1. InGaZnO4 (space group P2/m), vacancy of Zn, Ga and Zn ordered in rows, charge -2, atom: O with 2 Ga at 1.83 to 1.96 Å and 1 Zn at 1.91 Å, 2.1 Å from the defect: r²SCAN ΔSCF (remark: such values missed their lab check) core-level O 1s binding-energy shift (relative to the same site in the perfect crystal) -1.34 eV, core-level O 1s binding-energy shift (relative to the mean over O's sites in the perfect crystal) -1.26 eV, initial-state part of the O 1s shift (relative to the same site in the perfect crystal) -1.43 eV, final-state (screening) part of the O 1s shift (relative to the same site in the perfect crystal) 0.09 eV